TbMo6S8 (R-3), (10-11) surface, ending in half a plane of Tb over S / DFT (r2SCAN) / perpendicular relaxation of the outermost terbium atoms away from the slab's central plane -1.72 Å
Ce2IrIn8 (P4/mmm), (113) surface, ending in 2 In over CeIn / DFT (r2SCAN) / tensile surface stress τ averaged over in-plane directions 0.9 N/m
MgHgCd2Se4 (No. 121), V_{Hg} / r²SCAN+rVV10 with HSE06 band edges / N_unpaired (q = +2) 0.00 / N_unpaired (q = -1) 1 / N_unpaired (q = -2) 0.00
zinc blende ZnSe, interstitial Au diffusion, q = +1 / DFT (r2SCAN) / ΔEm for 3D migration 0.36 eV
Cu2VO3(PO4) (Cm), (010) surface, ending in Cu over 2 O / DFT (r2SCAN) / perpendicular relaxation of the outermost copper atoms away from the slab's central plane -0.81 Å
TiO2-B, Ga_{Ti}, site 4i at 0.19 0 0.78, in the growth that favours it most / r²SCAN with HSE06 band edges (remark: further charges may be stable) / E_form at the VBM (q = 0) 1.88 eV / E_form at the VBM (q = -1) 2.97 eV
Ti3TaC4 (Cmmm), (110) surface, ending in half a plane of Ti over 2 C / DFT (r2SCAN) / perpendicular relaxation of the outermost titanium atoms away from the slab's central plane -0.25 Å
(201) GeVTe6 surface (No. 12), outermost layer half a layer of Te, subsurface Te, Te, half a layer of Te and V, from the bulk band edges / hybrid DFT (HSE06) / E_vac − E_CBM 4.42 eV
BaGeTeO6 (No. 188), F_{O}, in the growth that favours it most / r²SCAN with HSE06 band edges / midgap formation energy 0.59 eV
(001) Ag2MgSnS4 surface (No. 111), outermost layer half a layer of Ag, subsurface 2 S / DFT (r2SCAN) / surface formation energy 0.31 J m⁻²
claudetite II (As2O3) / r²SCAN+rVV10 / energy above hull (E_hull) 7 meV per atom / cohesion energy 4.23 eV/atom / ρ 4.11 g cm⁻³; vs measured: cohesive energy 4.1007 eV per atom (claudetite, 0 K), density 4020 kg/m³ (monoclinic (claudetite II))
Ba3(BO3)As (No. 194), Be_{B} / hybrid DFT (HSE06) / (0/-1) CTL above the VBM 0.05 eV / (0/-1) CTL below the CBM 2.25 eV